First-principles data

Task: estimate the rev-vdW-DF2 result for the reaction TaH2(NH2)Cp2* → TaH(NH2)Cp2* + H* on N-terminated ε-TaN(10-11) (remark: this method puts whole depositions too far uphill; an adsorbate's ring lies on the surface, and has nearly left its metal).
Answer: reaction energy with each species adsorbed separately -0.67 eV